Formula, Space group, Case, Method, net magnetization [Bohr magnetons per atom]
VIn3O6, R3, spins alternating (10-10) planes, mBEEF, 0.00
Ag2ReCl6, Fm-3m, -, r2SCAN, 0.33